Computed values

| crystal | space group | theory | remark | calculated E_g [eV] | experiment |
|---|---|---|---|---|---|
| S2Si3Te | P3m1 | HSE06 hybrid DFT | - | 0.13 | - |
| Cu7TiV8O32 | P1 | r²SCAN+U+rVV10 | - | 0.23 | - |
| AsTeS2 | P1 | HSE06 hybrid DFT | - | 1.61 | - |
| Cd4Te3Se | Pmm2 | r²SCAN+rVV10 | - | 0.97 | - |
| Al3Hf5N | P6_3/mcm | r2SCAN meta-GGA | - | 0.00 | - |
| PdZn8In7P8S8 | R3m | B3LYP | - | 0.00 | - |
| BiIn4Te2 | I4_1/amd | r²SCAN+rVV10 | - | 0.00 | - |
| Ga2O7Si2 | C2/c | G0W0 with spin-orbit coupling | - | 7.37 | - |
| BaZnO2 | P3121 | HSE06 with spin-orbit coupling | - | 3.93 | - |
| NaS4Y | P4/nbm | HSE06 hybrid DFT | - | 1.92 | - |
| RbLiZn2O3 | P42/mnm | HSE06 hybrid DFT | - | 3.71 | - |
| InMn3Pt12 | Im-3m | r2SCAN meta-GGA | - | 0.00 | - |
| 1T-NbTe2 | P-3m1 | rev-vdW-DF2 | - | 0.00 | NbTe2 (phase not stated): band gap 0 eV (metallic, no gap) |
| CuO3V | C2/c | r2SCAN meta-GGA | - | 0.75 | - |
| Bi2TeO6 | Cmce | HSE06 hybrid DFT | - | 2.87 | - |
| AgGa3P2Te2 | P-4m2 | HSE06 hybrid DFT | - | 0.97 | - |
| Al2SSe2 | Cc | HSE06 hybrid DFT | - | 3.68 | - |
| Ba3Mn2O9Ru | R3m | r2SCAN meta-GGA | - | 0.45 | - |
| ErRbSe3Zn | Cmcm | GW (G₀W₀@r²SCAN) | 4f levels left out | 3.82 | - |
| Hf5N6Zr | P3m1 | r2SCAN meta-GGA | - | 0.00 | - |
| As2AuLaZn | Cm | r²SCAN+rVV10 | - | 0.17 | - |
| Bi15O24Y | P1 | r²SCANh | - | 3.46 | - |
| NdBO3 | P-1 | r2SCAN meta-GGA | 4f levels left out | 5.66 | - |
| AlCaLaO4 | I4mm | HSE06 with spin-orbit coupling | - | 4.49 | - |
| Cu18P18Sr17Zn | C2 | HSE06 hybrid DFT | - | 0.41 | - |
| Co2FeO4 | Imma | HSE06 hybrid DFT | - | 2.27 | - |
| Ba3O4Sr | Pm-3m | HSE06 hybrid DFT | - | 3.45 | - |
| Ca27O53S | I4mm | HSE06 hybrid DFT | - | 4.24 | - |
| Cu2LuO4 | I4_1/a | HSE06 hybrid DFT | - | 2.08 | - |
| AgGaHg2Te4 | I-42m | HSE06+D3 | - | 0.73 | - |
| Ca3GaAs3 | Pnma | r2SCAN meta-GGA | - | 0.74 | - |
| HfO4Ti | Cmmm | HSE06 hybrid DFT | - | 3.80 | HfO4Ti (orthorhombic, Pbcn): optical gap 3.42 eV (nanostructure, nanocrystalline sputtered film, allowed indirect transition, optical transmission) |